Simulation summary

When the (010) FeNiB2 surface (P2_1/m) (slab thickness = 6.0 Å) is calculated with MACE-MPA-0 (machine-learned potential), the surface energy is 2.52 J/m2.

When a neutral Ge-site vacancy in TiGeO4 (P-42_1m) (24-atom simulation cell, with respect to the elemental phases) is calculated with MACE-MPA-0 (machine-learned potential) (remark: doubtful), the formation energy is 9.96 eV.